DFT (r2SCAN) run on Hf2TiVSe8 [#6] finished: mean density of states in a window of roughly ±0.4 eV centred on EF = 0.265 states/eV per atom, spin polarisation of the electronic states near the Fermi level = 72.37 %, largest single-site spin moment (m_max) = 1.421 μ_B
DFT-PBE run on linnaeite (Co3S4), +2.25% (001) biaxial strain, out-of-plane dimension fixed finished: mean density of states in a window of roughly ±0.4 eV centred on EF = 0.663 states/eV per atom
WC run on RuZrMo4N6 [#156] finished: mean density of states in a window of roughly ±0.4 eV centred on EF = 0.550 states/eV per atom
DFT-PBE run on YZr2Ni3Al3 [Imm2], -1.2% biaxial strain in the (001) plane finished: mean density of states in a window of roughly ±0.4 eV centred on EF = 0.578 states/eV per atom, half-trace of the in-plane stress tensor (compression negative) = -2.573 GPa
DFT-PBE run on WFeCu2Sb2 [#99], uniaxial [110] strain of +4.5%, laterally clamped (remark: doubtful: the average over energy may be far from the value at the Fermi level itself, and can even change the other way) finished: mean density of states in a window of roughly ±0.4 eV centred on EF = 0.725 states/eV per atom
rev-vdW-DF2 run on MoReSn2S8 [#25] finished: mean density of states in a window of roughly ±0.4 eV centred on EF = 0.337 states/eV per atom
DFT (r2SCAN) run on Ta4AlC3 [P63/mmc] finished: mean density of states in a window of roughly ±0.4 eV centred on EF = 0.305 states/eV per atom
DFT-PBE run on MgCr4Se8 [#160], in the unit cell of MgCr4S8 finished: mean density of states in a window of roughly ±0.4 eV centred on EF = 0.346 states/eV per atom, spin polarisation of the electronic states near the Fermi level = 68.95 %, largest single-site spin moment (m_max) = 2.666 μ_B
LAK run on Ba3Zr2S4Te3 [I4mm] finished: mean density of states in a window of roughly ±0.4 eV centred on EF = 0.138 states/eV per atom
rev-vdW-DF2 run on PtSSe [P3m1], P3m1 order with 38% unlike pairs finished: mean density of states in a window of roughly ±0.4 eV centred on EF = 0.203 states/eV per atom
DFT (LDA) run on MoCoAl10 [#148], -0.5% uniaxial deformation along [1-100] finished: mean density of states in a window of roughly ±0.4 eV centred on EF = 0.457 states/eV per atom, E_strain = 0.121 meV per atom, axial stress under uniaxial loading (tensile positive) = -0.519 GPa
DFT-PBE run on NbWV2O8 [#35], +2.4% isotropic strain within the (100) plane finished: mean density of states in a window of roughly ±0.4 eV centred on EF = 0.387 states/eV per atom, spin polarisation of the electronic states near the Fermi level = 24.89 %, largest single-site spin moment (m_max) = 1.645 μ_B